PBEsol on HSE06 geometries run on monoclinic ZrO2 [P21/c], silicon–vacancy complex (Si_Zr–V_O), charge +1, spin 1/2, on the O site with 3 Zr at a mean 2.09 Å, about C1 symmetry, nucleus: O with 4 Zr at 2.16 to 2.35 Å, 5.96 Å from the atom with the most spin (remark: this charge is never the stable one) finished: isotropic part of the ¹⁷O hyperfine tensor = -19.4 MHz, anisotropic ¹⁷O hyperfine coupling constant b (A∥ = a + 2b) = -1.23 MHz, ¹⁷O CQ = -1.21 MHz, atomic spin population (Voronoi partitioning) = 0.014 electrons
DD-PBE0 on HSE06 geometries run on HfO2 [Pca21], Si on Hf's site next to a vacancy of O, charge -1, spin 1/2, on the O site with 3 Hf at a mean 2.10 Å, about C1 symmetry, nucleus: O with 3 Hf at 2.02 to 2.09 Å, 3.05 Å from the atom with the most spin (remark: the electron may be partly the host's own) finished: isotropic part of the ¹⁷O hyperfine tensor = -13.0 MHz, anisotropic ¹⁷O hyperfine coupling constant b (A∥ = a + 2b) = -1.47 MHz, atomic spin population (Voronoi partitioning) = 0.024 electrons
PBEsol on HSE06 geometries run on zinc blende InP, oxygen–sulfur complex (O_P–S_P), charge +1, spin 1/2, about Cs symmetry, nucleus: O with 4 In at 2.30 to 2.31 Å, part of the defect, 2.31 Å from the atom with the most spin (remark: this charge is never the stable one) finished: isotropic part of the ¹⁷O hyperfine tensor = -278 MHz, anisotropic ¹⁷O hyperfine coupling constant b (A∥ = a + 2b) = -1.33 MHz, ¹⁷O CQ = -0.23 MHz, atomic spin population (Voronoi partitioning) = 0.098 electrons
PBEsol on HSE06 geometries run on sapphire (Al2O3), silver incorporated on the aluminum sublattice, charge -1, spin 1/2, about C1 symmetry, nucleus: O with 3 Al at 1.79 to 1.91 Å and 1 Ag at 2.08 Å, 2.08 Å from the atom with the most spin finished: isotropic part of the ¹⁷O hyperfine tensor = -15.0 MHz, anisotropic ¹⁷O hyperfine coupling constant b (A∥ = a + 2b) = -11.5 MHz, ¹⁷O CQ = 1.75 MHz, atomic spin population (Voronoi partitioning) = 0.066 electrons
DD-PBE0 on HSE06 geometries run on ordered Hf0.5Zr0.5O2 [Pc], magnesium–vacancy complex (Mg_Hf–V_O), polar orthorhombic phase, Hf and Zr in alternate (001) planes, charge +1, spin 1/2, on the O site with 2 Hf and 1 Zr at a mean 2.11 Å, about C1 symmetry, nucleus: O with 1 Hf at 2.09 Å and 2 Zr at 2.09 to 2.15 Å, 2.62 Å from the atom with the most spin (remark: this charge is never the stable one) finished: isotropic part of the ¹⁷O hyperfine tensor = -5.54 MHz, anisotropic ¹⁷O hyperfine coupling constant b (A∥ = a + 2b) = -5.71 MHz, ¹⁷O CQ = 1.04 MHz, atomic spin population (Voronoi partitioning) = 0.030 electrons
DD-PBE0 on HSE06 geometries run on rutile GeO2 [P42/mnm], aluminum–nitrogen complex (Al_Ge–N_O), charge +1, spin 1/2, about C1 symmetry, nucleus: O with 3 Ge at 1.88 to 1.92 Å, 2.98 Å from the atom with the most spin (remark: this charge is never the stable one) finished: isotropic part of the ¹⁷O hyperfine tensor = -2.13 MHz, anisotropic ¹⁷O hyperfine coupling constant b (A∥ = a + 2b) = -1.71 MHz, ¹⁷O CQ = 7.99 MHz, atomic spin population (Voronoi partitioning) = 0.009 electrons
DD-PBE0 on HSE06 geometries run on orthorhombic Si2N2O [Cmc21], chromium incorporated on the silicon sublattice, charge 0, spin 1, about C1 symmetry, nucleus: O with 1 Si at 1.63 Å and 1 Cr at 1.73 Å, 1.73 Å from the atom with the most spin finished: isotropic part of the ¹⁷O hyperfine tensor = 4.04 MHz, anisotropic ¹⁷O hyperfine coupling constant b (A∥ = a + 2b) = 2.20 MHz, ¹⁷O CQ = -3.68 MHz, atomic spin population (Voronoi partitioning) = 0.013 electrons
HSE06 run on cassiterite (SnO2), antimony–zinc complex (Sb_Sn–Zn_Sn), charge 0, spin 1/2, about Cs symmetry, nucleus: O with 2 Sn at 2.13 to 2.16 Å and 1 Zn at 2.27 Å, with the most spin finished: isotropic part of the ¹⁷O hyperfine tensor = -51.2 MHz, anisotropic ¹⁷O hyperfine coupling constant b (A∥ = a + 2b) = -133 MHz, ¹⁷O CQ = -14.0 MHz, asymmetry parameter of the electric-field-gradient (EFG) tensor = 0.38, atomic spin population (Voronoi partitioning) = 0.919 electrons, s contribution to the site's PAW-sphere spin magnetisation = 0.013 electrons
r2SCAN on HSE06 geometries run on hexagonal La2O3, aluminum–yttrium complex (Al_La–Y_La), charge +1, spin 1/2, about C1 symmetry, nucleus: O with 1 Y at 2.30 Å, 3 La at 2.41 to 2.50 Å and 1 O at 2.47 Å, 2.47 Å from the atom with the most spin (remark: a lower, rearranged state exists; in a test radical the isotropic part was over 25% off the all-electron value) finished: isotropic part of the ¹⁷O hyperfine tensor = -45.8 MHz, anisotropic ¹⁷O hyperfine coupling constant b (A∥ = a + 2b) = -37.4 MHz
PBEsol on HSE06 geometries run on anatase TiO2, aluminum–fluorine complex (Al_Ti–F_O), charge +1, spin 1/2, about C1 symmetry, nucleus: O with 3 Ti at 1.91 to 2.00 Å, 2.71 Å from the atom with the most spin (remark: a lower, rearranged state exists) finished: isotropic part of the ¹⁷O hyperfine tensor = -7.10 MHz, anisotropic ¹⁷O hyperfine coupling constant b (A∥ = a + 2b) = -11.0 MHz, ¹⁷O CQ = -1.14 MHz, atomic spin population (Voronoi partitioning) = 0.070 electrons
HSE06 run on rock salt MgO, titanium–vacancy complex (Ti_Mg–V_O), charge +1, spin 1/2, about C2v symmetry, nucleus: O with 1 Ti at 2.10 Å and 5 Mg at 2.11 to 2.13 Å, 2.1 Å from the atom with the most spin, mean of 2 alike finished: isotropic part of the ¹⁷O hyperfine tensor = -1.71 MHz, anisotropic ¹⁷O hyperfine coupling constant b (A∥ = a + 2b) = -5.40 MHz, ¹⁷O CQ = 0.79 MHz, asymmetry parameter of the electric-field-gradient (EFG) tensor = 0.81, atomic spin population (Voronoi partitioning) = 0.037 electrons, integrated p spin density inside the atomic PAW sphere = 0.016 electrons
DD-PBE0 on HSE06 geometries run on C-type Y2O3, nitrogen–vacancy complex (N_O–V_O), charge 0, spin 1/2, about C1 symmetry, nucleus: O with 4 Y at 2.23 to 2.30 Å, 2.23 Å from the atom with the most spin finished: isotropic part of the ¹⁷O hyperfine tensor = -7.74 MHz, anisotropic ¹⁷O hyperfine coupling constant b (A∥ = a + 2b) = -1.56 MHz, ¹⁷O CQ = -0.80 MHz, atomic spin population (Voronoi partitioning) = 0.010 electrons
HSE06 run on tetragonal HfSiO4 [I41/amd], copper incorporated on the hafnium sublattice, charge +1, spin 2, about C1 symmetry, nucleus: O with 1 Si at 1.67 Å and 1 Hf at 2.15 Å, 2.94 Å from the atom with the most spin (remark: a lower, rearranged state exists) finished: isotropic part of the ¹⁷O hyperfine tensor = -12.3 MHz, anisotropic ¹⁷O hyperfine coupling constant b (A∥ = a + 2b) = -29.2 MHz, ¹⁷O CQ = -12.5 MHz, asymmetry parameter of the electric-field-gradient (EFG) tensor = 0.65, atomic spin population (Voronoi partitioning) = 0.743 electrons, s contribution to the site's PAW-sphere spin magnetisation = 0.011 electrons